Computed values

3C-SiC (F-43m), Mn on C's site, charge +1, 2 unpaired electrons, Mn relaxed off the site, like an interstitial beside a vacancy | HSE06 (remark: from a small supercell, whose images affect the defect strongly) | smallest eigenvalue of the on-site force-constant matrix of Mn 7.7 eV/Å² | on-site force constant of Mn along the intermediate principal axis 23.6 eV/Å² | Mn self-force constant along the stiffest principal axis 23.6 eV/Å²